DFT results

[SCAN+rVV10] (100) Ge1 Ir1 Mg1 surface [P4/nmm, tetragonal], thickness t = 12.2 Å: average DOS within approximately ±0.2 eV of the Fermi level = 0.510 states/eV per atom
[hybrid DFT (HSE06)] Y3Pd2Sn3 [P-62m]: calculated VBM–CBM gap = 0.0 eV
[hybrid DFT (HSE06)] Cd2 S1 Te3 Zn2 [Cm, monoclinic]: calculated VBM–CBM gap = 0.9 eV
[HISS] (10-10) Cu2 Si1 surface [P-62m, hexagonal], thickness t = 4.0 Å (remark: doubtful): WF = 4.5 eV
[DFT (r2SCAN)] Hg2Zn3S4Se [Cm], (010) surface, 3.9 Å film: E_surf = 0.3 J/m^2
[DFT-PBEsol] Mn3Au4 [I4/mmm], (110) surface, 7.0 Å film (remark: not the ground state): average DOS within approximately ±0.2 eV of the Fermi level = 0.574 states/eV per atom, spin polarization near the Fermi level = -39.38 %, maximum local spin moment = 4.082 μ_B
[PET-OMAD-S (machine-learned potential)] InAlNSb [P3m1], (11-20) surface, 7.8 Å film: E_surf = 0.2 J/m^2
[r2SCAN+SOC] N7 Nb1 Ti3 Zr3 [R3m, rhombohedral] (remark: doubtful: it includes the strain energy of another functional's geometry): enthalpy of formation = -1.8 eV per atom
[HISS] (001) Ag1 Ba1 Sn1 surface [P2_13, cubic], thickness t = 14.5 Å: WF = 3.3 eV
[DFT-PBEsol] HfTi2Al2 [P4/mbm], (100) surface, 3.7 Å film: E_surf = 2.1 J/m^2
[TASK] S4 Sn1 Zr1 [P2_1/m, monoclinic]: average electron effective mass = 0.94 m_e
[hybrid DFT (HSE06)] (100) Li1 O4 P1 Zn1 surface [I-4, tetragonal], thickness t = 9.5 Å: E_surf = 0.7 J/m^2